First-principles data

gas-phase dissociative electron attachment e⁻ + PPhCl2 → PCl2⁻ + Ph; ωB97M-V//ωB97X-D3(BJ) (remark: not checked against measurements); thermodynamic threshold energy at 0 K: 1.83 eV
reduced-density amorphous InGaZnO₄ (ρ = 5.24 g cm⁻³), Zn atom (bonded to 4 O; 3.24 Å from the defect) at interstitial H (charge +1; as a hydroxyl; nearest metals In at 2.4 Å, In at 2.6 Å, Ga at 2.9 Å, Ga at 3.0 Å and Zn at 3.2 Å); r2SCAN (remark: such values missed their lab check; a learned potential made the glass); ⁶⁷Zn quadrupole coupling constant (C_Q): 22.7 MHz; EFG asymmetry parameter η: 0.33
interstitial H atom in a symmetric Pt(111)/amorphous HfO₂/Pt(111) structure, distance to the outermost electrode plane 1.9 Å, interface 1, sheet density 9.9×10¹³ cm⁻²; PBEsol (remark: one site in one model; only its sign was checked against measurements); electron barrier shift (positive for an increase in effective work function): -0.13 eV
otherwise clean silicon(001)-2×1 with one germanium atom in the nearest like top site not bonded to the site, reaction BH2* → BH* + H* (decomposition of an adsorbed fragment; the group's H moves to a surface Si atom that is three or more bonds from its site, and its B atom bonds to a surface Si atom that is two bonds from its site) at the two atoms of one dimer (Si-BH2 and Si-H), cell cross-section 2.36 nm² parallel to the surface; r²SCAN+rVV10 (remark: a bare dimer is flat rather than buckled in some state; a structure isn't fully relaxed; the surface rearranged as it relaxed); ZPE correction to the barrier: -0.12 eV